{"compound": "m-zirconium oxide", "system": "O-site C next to Zr-site Sr, charge -2, at a 4-fold site of O, C1 symmetry, local vibrational mode: the only one, an asymmetric Zr-C-Zr stretch", "method": "r²SCAN", "remark": "its lab check passed, but had no case like this; the structure may be metastable in r2SCAN", "harmonic isotope shift ν(¹³C) − ν(¹²C) for substitution of the defect C atom [cm⁻¹]": -27.8}
{"compound": "bromellite (beryllium monoxide)", "system": "O-site F next to H in an interstitial position, charge 0, Cs symmetry, local vibrational mode: the highest of 3, an asymmetric Be-H-Be stretch", "method": "r²SCAN", "remark": "rough, as the stretch pulls hard on its neighbours", "H→D isotope shift of the defect's harmonic vibrational frequency [cm⁻¹]": -683.7, "ν(H)/ν(D) (harmonic, H → D at the defect)": 1.389}